Calculated properties

crystal  space group  case  method  remark  result
Fe3SSe2  P3m1  -  SevenNet-l3i5 (machine-learned potential)  -  formation energy -0.14 eV per atom
Ag3Cu3Sn2  Pm  under uniaxial strain of -1% in the [001] direction  DFT (PBE)  -  volume 17.3 Å³ per atom
RbMg2AsSe  I-4m2  -  PET-OMAD-S+D3(BJ) (machine-learned potential)  -  elastic constant C11 39.51 GPa; elastic constant C12 45.28 GPa; elastic constant C13 14.79 GPa; elastic constant C33 69.66 GPa; elastic constant C44 -8.29 GPa
2H-AuAlO2  -  -  PET-OMAD-S (machine-learned potential)  -  volume 11.1 Å³ per atom
LaB6  Pm-3m  -  DFT-LDA  -  lowest optical phonon at the zone centre (negative if imaginary) 189.5 cm⁻¹
HfSnO4  P-3m1  -  PBE+D3(BJ)  -  volume 13.9 Å³ per atom
cubic fluorite SnO2  -  -  rigid-ion Morse (force field)  -  lowest optical phonon at the zone centre (negative if imaginary) 269.9 cm⁻¹
PbZr2CGe2  I-4m2  -  DFT (PBE)  doubtful  density of states within about 0.2 eV of the Fermi level 0.464 states/eV per atom